First-principles data

Compound & Space group & System & Functional & Remark & Result \\
\hline
Al4N2PAs & R3m & +3.6% biaxial strain in the (11-20) plane & vdW-DF3-opt2 & - & DOS within ~0.2 eV of EF 0.118 states/eV per atom \\
Ta5Ga6 & Cmmm & - & DFT-r2SCAN & - & average volume per atom 16.2 A^3/atom \\
TiRu6Si5 & No. 65 & under uniaxial strain of +0.5% in the [010] direction & DFT-HSE06 & - & DOS within ~0.4 eV of EF 0.090 states/eV per atom; strain energy 0.287 meV atom⁻¹; uniaxial stress σ (positive in tension) 1.456 GPa \\
Sr2Ni3 & P-3m1 & - & DFT-PBEsol & - & bulk modulus B0 40 GPa \\
Zr3Ru & No. 223 & - & PET-MAD-S 1.6 (machine-learned potential) & - & formation enthalpy -0.18 eV/atom \\
C9H9ClO3 & P21 & at 2 GPa & RS-DDH & - & calculated smallest valence-to-conduction band gap at the same k-point 5.666 eV \\
ordered GeS0.5Se0.25Te0.25 & No. 160 & ordered R3m structure with 40% unlike-atom pairs & DFT-PBEsol & doubtful: it relaxed to a cell whose proportions differ from the given one's by over 8% & average volume per atom 21.6 A^3/atom \\
LaAg2O4 & No. 88 & -1.5% biaxial strain parallel to (001) & SG4 & - & average volume per atom 13.2 A^3/atom \\
Co2Cu4AgPt & No. 25 & - & DFT-r2SCAN & - & DOS within ~0.2 eV of EF 0.516 states/eV per atom; DOS spin polarization near EF -47.02 %; largest local spin magnetic moment μ_spin 2.029 Bohr magnetons \\
CaLaIrPt & Amm2 & - & TM & - & average volume per atom 23.1 A^3/atom \\
MnPd3Ni4 & No. 139 & - & DFT-PBEsol & - & bulk modulus B0 198 GPa \\
Ag3CuRu2 & No. 38 & -1.5% biaxial strain parallel to (001) & DFT (LDA) & - & calculated band gap Eg 0.00 eV \\